| compound | case | theory | remark | activation barrier (from the adsorbed state) [eV] | transition-state energy (relative to the separated reactants) [eV] | reverse barrier (from the adsorbed products) [eV] | overall barrier (largest rise from any state to a later one, desorption included) [eV] |
|---|---|---|---|---|---|---|---|
| bare α-quartz SiO2(0001) closed by siloxane bridges | etch step (*O)3SiF + HF(g) + NH3(g) → (*O)2SiF2 + *OH + NH3(g) (HF breaking the Si-O back bond, with NH3 as the proton's relay; once the site has reacted with 1 HF), in-plane cell area of 1.44 nm² | HSE06-D3(BJ)//r2SCAN+rVV10 with a CCSD(T) cluster correction | r2SCAN+rVV10 missed its lab check on barriers | 0.37 | -0.47 | 0.18 | 0.68 |